Simulation summary

Within r2SCAN, a neutral N vacancy (site 2 of 7) in In8N7As (Pm) (32-atom cell, from the pure elements) is found to have a formation energy of 1.91 eV. The neutral P vacancy (site 3 of 5) in AlB5P5As (Pm, No. 6) (pure-element reservoirs, 24-atom supercell) was studied in LDA (remark: doubtful: it includes the strain energy of another functional's geometry), where its formation energy equals 4.10 eV. Within PBEsol, the neutral Pd vacancy in Ca2PdCuAl4 (Amm2, No. 38) (pure-element reservoirs, 32-atom supercell) is found to have a formation energy of 2.76 eV. Within r2SCAN, a neutral O vacancy (site 2 of 2) in α-B2O3 (P3121) (45-atom cell, B-rich) is found to have a formation energy of 1.77 eV. A neutral W antisite on the Mo site (site 2 of 3) in W7Mo5 (Cmmm, No. 65) (24-atom simulation cell, Mo-rich chemical potentials) was studied in PBEsol, where its formation energy equals 0.01 eV. Within MACE-MPA-0+D3(BJ) (machine-learned potential), the neutral Se vacancy (site 8 of 9) in ordered Hf0.6Zr0.4S0.2Se1.8 (P3m1, No. 156) (pure-element reservoirs, 45-atom supercell) is found to have a formation energy of 3.14 eV. Within PET-OMat-S (machine-learned potential), a neutral Se antisite on the Te site (next to 1 Cd and 3 Hg) in ordered Cd0.4Hg0.6Se0.4Te0.6 (Cm, No. 8) (pure-element reservoirs, 30-atom supercell) is found to have a formation energy of -0.15 eV. Within mBEEF, a neutral S vacancy (site 2 of 5) in Cd5ZnS5Te (P3m1) (36-atom cell, from the pure elements) (remark: doubtful: it includes the strain energy of another functional's geometry) is found to have a formation energy of 2.90 eV. The neutral Ru vacancy in HfRu3C (Pm-3m, No. 221) (pure-element reservoirs, 40-atom supercell) was studied in PBEsol, where its formation energy equals 2.07 eV. Within r²SCAN-L, a neutral N interstitial in TiNb3C3 (R3m) (28-atom cell, from the pure elements) (remark: doubtful: it includes the strain energy of another functional's geometry) is found to have a formation energy of -2.98 eV. The neutral Mg vacancy (site 2 of 3) in ordered SrMg2Sn0.5Ge1.5 (P-4m2, No. 115) (pure-element reservoirs, 30-atom supercell) was studied in PET-OMat-S (machine-learned potential), where its formation energy equals 1.83 eV. Within LDA, the neutral Bi vacancy in Ca5Bi3O12 (P-62m, No. 189) (pure-element reservoirs, 40-atom supercell) (remark: doubtful: it includes the strain energy of another functional's geometry) is found to have a formation energy of 7.54 eV. The neutral Sn vacancy in MgPt6Sn (P4/mmm, No. 123) (pure-element reservoirs, 32-atom supercell) was studied in PET-OMAD-S (machine-learned potential), where its formation energy equals 2.71 eV. A neutral As vacancy (site 3 of 4) in In3Ga3As4Sb2 (Pm) (24-atom cell, from the pure elements) was studied in HSE06, where its formation energy equals 2.35 eV. The neutral Cu vacancy (next to 3 Al and 9 Cu) in Ag2Cu3Al2 (R3m, No. 160) (pure-element reservoirs, 28-atom supercell) was studied in PBEsol, where its formation energy equals 1.14 eV. Within MACE-MPA-0 (machine-learned potential), a neutral Rh vacancy (site 2 of 2) in CrMnRh6 (P-6m2) (24-atom cell, from the pure elements) is found to have a formation energy of 1.92 eV.